Relaxed structures from a DFT study of these cases:
- a (110) superlattice of rock-salt MgO and BeO; 5 and 1 cation planes in turn, stress-free
- wurtzite BeO; stress-free

They can include metastable forms, forms that only their symmetry keeps from distorting, and reference structures, such as a clean host or a free molecule. Many lattices were held, and may come from another functional. Learned potentials proposed many of the starting structures, and made any amorphous part.

A crystal, started in the rock salt structure (BeMg5O6), loosely relaxed in PBEsol with the lattice free:
{"group": "Aem2", "cell": {"a": 4.233, "b": 17.507, "c": 5.942}, "sites": [["Be", "4c", 0.0866, 0.25, 0.0314], ["Mg", "4b", 0.5, 0, 0.154], ["Mg", "8d", 0.0009, 0.0857, 0.4016], ["Mg", "8d", 0.4794, 0.1682, 0.6695], ["O", "4a", 0, 0, 0.1538], ["O", "4c", 0.4399, 0.25, 0.9299], ["O", "8d", 0.0074, 0.1699, 0.1433], ["O", "8d", 0.499, 0.0841, 0.406]]}

A crystal, started in the rock salt structure (BeMg5O6), relaxed in PBEsol with the lattice free:
{"group": "Pm", "cell": {"a": 2.971, "b": 8.753, "c": 4.237, "beta": 91.24}, "sites": [["Be", "1a", 0.7587, 0, 0.4118], ["Mg", "1b", 0.9981, 0.5, 0.9909], ["Mg", "2c", 0.0294, 0.1638, 0.9828], ["Mg", "2c", 0.4927, 0.3285, 0.4904], ["O", "1a", 0.5472, 0, 0.0583], ["O", "1b", 0.9974, 0.5, 0.4909], ["O", "2c", 0.5024, 0.3317, 0.9912], ["O", "2c", 0.9757, 0.1602, 0.4999]]}
